First-principles data

Crystal & Symmetry & Case & Method & Remark & Distance between the Nb-Nb neighbours that the load stretches most (at 30% tensile strain) [Å] & Distance between the Nb-Nb neighbours that the load stretches most (at 32.5% tensile strain) [Å] & Distance between the Nb-Nb neighbours that the load stretches most (at 35% tensile strain) [Å] & Distance between the Nb-Nb neighbours that the load stretches most (at 36.4% tensile strain) [Å] & Distance between the Nb-Nb neighbours that the load stretches most (at 37.5% tensile strain) [Å] & Distance between the Nb-Nb neighbours that the load stretches most (at 40% tensile strain) [Å] \\
\hline
Nb & Im-3m & in tension along [111], other stresses relaxed & r2SCAN meta-GGA & past the first instability in r2SCAN & 3.719 & 3.791 & 3.862 & 3.901 & 3.934 & 4.005 \\